DFT results

We ran r²SCAN+rVV10 on a free-standing (001) slab of tetragonal (P42/nmc) HfO$_2$ with 8 cation layers (indexed on a 3.6 × 3.6 × 5.2 Å cell, with 2 H2O taken up on each face per 25 Å² cell) (remark: not checked against measurements; it may have no barrier to the lower form; only metastable) and found that its surface stress along the cell's 5.04 Å edge (positive if tensile) is -2.19 N/m, its surface stress perpendicular to the cell's 5.04 Å edge (positive if tensile) is -2.20 N/m and its magnitude of the shear surface stress along the cell's 5.04 Å edge is 1.29 N/m.